SrIr2O6 [P-31m], +2.25% [0001] uniaxial strain; PBEsol; magnetic moment per atom 0.2 Bohr magnetons per atom
La2Pt4InSi3 [P-4m2], +2% isotropic strain within the (001) plane; r2SCAN; D(E) averaged from about 0.2 eV below to about 0.2 eV above EF 0.477 states/eV per atom; total energy per atom referenced to zero strain 6.851 meV per atom; average in-plane stress (tensile positive) 2.513 GPa
Hf5Zn2Al [I4/mmm]; LDA; D(E) averaged from about 0.2 eV below to about 0.2 eV above EF 0.854 states/eV per atom
Cs2SCl2Br4 [I4/mmm]; LC-ωPBE; calculated lowest direct band-gap energy E_dir 7.200 eV